Simulation summary

crystal & space group & case & method & result \\
\hline
Hf2TaSe3Te3 & P3m1 & (0001)-plane biaxial strain: -4.5% & r2SCAN+D3(BJ) & minimum optical phonon frequency ω_min at the Γ point (imaginary modes negative) 18.41 1/cm \\
Cd2OSe & P3m1 & at 1 gigapascals & rev-vdW-DF2 & minimum optical phonon frequency ω_min at the Γ point (imaginary modes negative) 34.51 1/cm \\
ScGaAl2N4 & P4mm & at 6 gigapascals & r2SCAN & minimum optical phonon frequency ω_min at the Γ point (imaginary modes negative) 162.8 1/cm; average lattice thermal conductivity at 300 K 10.34 W/m-K; κ_L (⊥ c, 300 K) 11.23 W/m-K; phonon thermal conductivity along the c-axis at 300 K 8.571 W/m-K; average κ_L at 300 K (isotopically pure) 10.36 W/m-K \\
TiPt2In & P4/mmm & - & SOGGA & minimum optical phonon frequency ω_min at the Γ point (imaginary modes negative) 87.42 1/cm \\
RhNiAl2 & Cmmm & - & MACE-MPA-0 (machine-learned potential) & minimum optical phonon frequency ω_min at the Γ point (imaginary modes negative) 138.4 1/cm \\
BaSrO4 & Cmmm & (100)-plane biaxial strain: +1% & LDA & minimum optical phonon frequency ω_min at the Γ point (imaginary modes negative) -118.9 1/cm; one-third of the trace of the high-frequency dielectric tensor 3.551; orientationally averaged refractive index in the long-wavelength limit 1.885 \\
AgTi4 & I4/mmm & - & PET-OMat-S (machine-learned potential) & minimum optical phonon frequency ω_min at the Γ point (imaginary modes negative) 91.95 1/cm \\
InAlBP3 & Cm & - & r2SCAN & minimum optical phonon frequency ω_min at the Γ point (imaginary modes negative) 99.20 1/cm; average lattice thermal conductivity at 300 K 26.66 W/m-K; average κ_L at 300 K (isotopically pure) 26.81 W/m-K \\
Ca2ThS4 & Cmmm & -1.5% axial strain in the [001] direction & PBEsol & minimum optical phonon frequency ω_min at the Γ point (imaginary modes negative) 59.50 1/cm; one-third of the trace of the high-frequency dielectric tensor 5.102; orientationally averaged refractive index in the long-wavelength limit 2.259 \\
Pb6CdSTe6 & R3m & (0001)-plane biaxial strain: -1.5% & r2SCAN & minimum optical phonon frequency ω_min at the Γ point (imaginary modes negative) 21.86 1/cm \\
HgP2 & Pna2_1 & under uniaxial strain of +1.5% in the [001] direction, other dimensions fixed & PBEsol & minimum optical phonon frequency ω_min at the Γ point (imaginary modes negative) 41.51 1/cm \\
Cs3RbAu2P2 & Pm & - & r2SCAN & minimum optical phonon frequency ω_min at the Γ point (imaginary modes negative) 30.11 1/cm \\
Nb5In & P4/mmm & +3.6% biaxial strain in the (001) plane & r2SCAN & minimum optical phonon frequency ω_min at the Γ point (imaginary modes negative) 87.86 1/cm \\
Ca2SnO4 & Imma & - & PBEsol & minimum optical phonon frequency ω_min at the Γ point (imaginary modes negative) 109.6 1/cm; average lattice thermal conductivity at 300 K 11.76 W/m-K; average κ_L at 300 K (isotopically pure) 11.92 W/m-K \\
TiWVC3 & P3m1 & +1% biaxial strain in the (10-10) plane, other dimensions held & PET-OMAD-S (machine-learned potential) & minimum optical phonon frequency ω_min at the Γ point (imaginary modes negative) 93.12 1/cm \\
CsRbAuBi & Ama2 & - & r2SCAN & minimum optical phonon frequency ω_min at the Γ point (imaginary modes negative) 23.32 1/cm \\